| Compound | Space group | Case | Theory | Remark | Result |
|---|---|---|---|---|---|
| α-V2O5 | Pmmn | C on O's site, site 2a at 0.25 0.25 1.01, in the growth that favours it most | r²SCAN+rVV10 with HSE06 band edges | further charges may be stable | formation energy at the VBM for charge state +4 -3.82 eV; formation energy at the VBM for charge state +3 -2.14 eV |
| UBa2Na2O2S4 | P-1, #2 | vacant Ba site, under the most favorable growth conditions for the defect | r²SCAN with HSE06 band edges | further charges may be stable | formation energy at the VBM for charge state +4 0.25 eV; formation energy at the VBM for charge state +3 0.26 eV; formation energy at the VBM for charge state +2 0.24 eV; formation energy at the VBM for charge state 0 1.78 eV; formation energy at the VBM for charge state -2 4.09 eV |
| zinc-blende BeSe | F-43m | Mg on Be's site, in the growth that favours it most | r²SCAN with HSE06 band edges | - | formation energy at the VBM for charge state 0 0.81 eV |
| barium zirconium titanium oxide Ba2ZrTiO6 | Fm-3m, #225 | K-on-Ba substitution, under the most favorable growth conditions for the defect | r²SCAN with HSE06 band edges | - | formation energy at the VBM for charge state +1 1.32 eV; formation energy at the VBM for charge state -1 1.86 eV |
| barium magnesium arsenide BaMg5As4 | P-3m1, #164 | K-on-Ba substitution, under the most favorable growth conditions for the defect | r²SCAN with HSE06 band edges | - | formation energy at the VBM for charge state 0 0.38 eV; formation energy at the VBM for charge state -1 0.39 eV |
| NbCsB2O6 | Pmn2_1, #31 | Si-on-B substitution, under the most favorable growth conditions for the defect | r²SCAN with HSE06 band edges | - | formation energy at the VBM for charge state +1 -2.69 eV; formation energy at the VBM for charge state 0 1.44 eV; formation energy at the VBM for charge state -1 5.94 eV |
| barium silver oxide BaAg2O2 | I4_1/amd, #141 | vacant Ag site, reservoirs: phases into which the host would decompose | r²SCAN with HSE06 band edges | - | formation energy at the VBM for charge state +1 1.40 eV; formation energy at the VBM for charge state 0 1.59 eV; formation energy at the VBM for charge state -1 2.06 eV |
| wurtzite ZnO | P63mc | Zr on Zn's site, in the growth that favours it most | r²SCAN with HSE06 band edges | further charges may be stable | formation energy at the VBM for charge state +2 -3.23 eV; formation energy at the VBM for charge state +1 -0.84 eV; formation energy at the VBM for charge state 0 1.66 eV |
| argyrodite-type TaAg7S6 | Pc, #7 | S self-interstitial, under the most favorable growth conditions for the defect | r²SCAN with HSE06 band edges | - | formation energy at the VBM for charge state +2 0.99 eV; formation energy at the VBM for charge state 0 0.67 eV; formation energy at the VBM for charge state -1 2.73 eV; formation energy at the VBM for charge state -2 4.24 eV |
| GeTe2O6 | P2_1/c, #14 | H interstitial, under the most favorable growth conditions for the defect | r²SCAN with HSE06 band edges | - | formation energy at the VBM for charge state +1 -1.88 eV; formation energy at the VBM for charge state 0 1.73 eV; formation energy at the VBM for charge state -1 5.65 eV |
| bridgmanite (MgSiO3) | Pnma | Li on Mg's site, in the growth that favours it most | r²SCAN with HSE06 band edges | further charges may be stable | formation energy at the VBM for charge state +1 1.78 eV; formation energy at the VBM for charge state 0 1.36 eV; formation energy at the VBM for charge state -1 2.83 eV |
| CoP2 | P21/c | As on P's site, site 4e at 0.34 0.63 0.13, in the growth that favours it most | r²SCAN with HSE06 band edges | - | formation energy at the VBM for charge state 0 0.11 eV |
| brannerite-type cadmium metavanadate | - | Li-on-Cd substitution, under the most favorable growth conditions for the defect | r²SCAN with HSE06 band edges | further charges may be stable | formation energy at the VBM for charge state +1 0.78 eV; formation energy at the VBM for charge state -1 2.58 eV |
| Ga2Te5 | I4/m | Te vacancy, site 2a at 0 0 0, in the growth that favours it most | r²SCAN+rVV10 with HSE06 band edges | - | formation energy at the VBM for charge state -2 2.53 eV |
| gold tin phosphide Au3SnP7 | P2_1/m, #11 | S-on-P substitution, 4f position, fractional coordinates 0.28, 0.09, 0.2, optimal growth conditions for forming this defect | r²SCAN with HSE06 band edges | - | formation energy at the VBM for charge state +1 1.16 eV; formation energy at the VBM for charge state 0 1.62 eV; formation energy at the VBM for charge state -1 2.47 eV |
| LaCO | C2/m, #12 | N-on-O substitution, under the most favorable growth conditions for the defect | r²SCAN with HSE06 band edges | - | formation energy at the VBM for charge state +3 -5.76 eV; formation energy at the VBM for charge state +2 -2.68 eV; formation energy at the VBM for charge state 0 2.11 eV; formation energy at the VBM for charge state -1 3.91 eV |